First-principles data

r²SCAN+rVV10 predicts that HF adsorbed on the bare a-HfO₂ surface (a = amorphous) (coverage 0.84 per nm², reacted: split into F (on Hf) and H (on O), 1 F-H bond opened) (remark: not checked against measurements; one small patch, and a learned potential made the glass; other products may be lower) has a reactive adsorption energy relative to the gas-phase molecule (negative = exothermic) of -2.87 eV.
RPBE-D3//r²SCAN+rVV10 predicts that SiMe3Cl adsorbed on fluorinated bixbyite Y2O3(111), with 3.1 bridging F per nm² (coverage 0.52 per nm², reacted: split into SiC3H9 (on O) and Cl (on Y), 1 Si-Cl bond opened) (remark: not checked against measurements; other products may be lower) has a reactive adsorption energy relative to the gas-phase molecule (negative = exothermic) of -1.56 eV.
RPBE-D3//r²SCAN+rVV10 predicts that C₂F₄ adsorbate on the (101) surface of α-cristobalite SiO₂ with a single silanol coverage of 4.9 per nm² (coverage 0.61 per nm², reacted: C2HOF4 (with OH from the surface, on Si)) (remark: the same calculation in r2SCAN+rVV10 missed its lab check; other products may be lower) has a reactive adsorption energy relative to the gas-phase molecule (negative = exothermic) of -0.33 eV.
RPBE-D3//r²SCAN+rVV10 gives SiH₃(NiPr₂) adsorbed on the hydroxylated (110) surface of rutile SnO₂ carrying 4.7 terminal and 4.7 bridging OH per nm² (coverage 0.78 per nm², reacted: split into SiC6H16N (on O) and H (on O), 1 Si-H bond opened) (remark: not checked against measurements; electrons probably enter the slab's conduction band, so it's sensitive to the cell and method; depends on the slab's thickness; other products may be lower) a reactive adsorption energy relative to the gas-phase molecule (negative = exothermic) of -1.45 eV.
r²SCAN+rVV10 gives GeH₄ on unpassivated AlN(101̄0) (coverage 1.08 per nm², reacted: split into GeH3 (on N) and H (on Al), 1 Ge-H bond opened) (remark: not checked against measurements; other products may be lower) a reactive adsorption energy relative to the gas-phase molecule (negative = exothermic) of -2.05 eV.
HSE06-D3//r²SCAN+rVV10 gives hexafluoroacetylacetone (enol) adsorbed on Si(100)-(2×1), with one H on each dimer atom (coverage 0.85 per nm², reacted: C5H3O2F6 (with H from the surface, on Si)) (remark: not checked against measurements; other products may be lower) a reactive adsorption energy relative to the gas-phase molecule (negative = exothermic) of -1.74 eV.
RPBE gives H₂O adsorbed on the bare (110) facet of Mo (coverage 0.89 per nm², reacted: split into OH (on Mo) and H (on Mo), 1 O-H bond opened) (remark: the same calculation in r2SCAN+rVV10 missed its lab check; other products may be lower) a reactive adsorption energy relative to the gas-phase molecule (negative = exothermic) of -1.46 eV.
ωB97M-V//r²SCAN+rVV10 predicts that the B₂H₆ adsorption complex on OH-covered amorphous Al₂O₃, with 7.2 OH groups/nm² (coverage 0.90 per nm², reacted: 1 of its B on 1 O, rearranged, and in the adsorbate 1 B-H bond opened) (remark: not checked against measurements; one small patch, and a learned potential made the glass; the surface is metastable, as it has a lower form; other products may be lower) has a reactive adsorption energy relative to the gas-phase molecule (negative = exothermic) of -0.94 eV.